First-principles data

LAK on r2SCAN geometries gives a Zn atom (bonded to 4 O; 3.21 Å from the defect) at an O vacancy (charge 0; the missing O was bonded to 3 In and 1 Zn; nearest metals In at 2.2 Å, In at 2.3 Å, Zn at 2.4 Å, Zn at 3.2 Å and Zn at 3.2 Å) in a-In–Ga–Zn–O with cation ratio In:Ga:Zn = 2:1:3 (remark: such values missed their lab check; a learned potential made the glass; it may ionize in a larger cell; includes a lasting rearrangement of the glass; the sign means little, as η is near 1) a ⁶⁷Zn quadrupolar coupling constant C_Q of -13.1 MHz.
LAK on r2SCAN geometries gives a Zn atom (bonded to 4 O at 1.95 to 2.05 Å) (the lower in coupling of 2 such) in amorphous GaZnO_x (Ga/Zn = 1/1) (defect-free, quenched sample 5) (remark: such values missed their lab check; a learned potential made the glass) a ⁶⁷Zn quadrupolar coupling constant C_Q of 14.2 MHz.